{"formula": "Li4PbO4", "sg": "C2", "xc": "DFT-HSE06", "calculated band gap [eV]": 3.02}
{"formula": "vanadium(IV) chloride", "sg": "P2/m", "xc": "r2SCAN+U+rVV10", "formation enthalpy [eV per atom]": -1.23}
{"formula": "Tl2BaHgSe4", "sg": "I222", "xc": "DFT-HSE06", "calculated band gap [eV]": 1.82}
{"formula": "Sc3Ti3Al2Ge2", "sg": "Pmm2", "xc": "DFT-PBE", "cell volume per atom [Å³/atom]": 18.4}
{"formula": "Ra2LaTaO6", "sg": "C2/m", "xc": "r2SCANh", "calculated band gap [eV]": 4.86}
{"formula": "ThMn2C", "sg": "P4/nmm", "xc": "r2SCAN+rVV10", "cell volume per atom [Å³/atom]": 17.0}
{"formula": "MgCoGe", "sg": "P4/nmm", "xc": "DFT-r2SCAN", "modulus of elasticity in shear [GPa]": 57, "Young's modulus E [GPa]": 145}
{"formula": "chromium ferrite", "sg": "P-4m2", "xc": "r2SCAN+U", "calculated Eg (direct) [eV]": 1.59}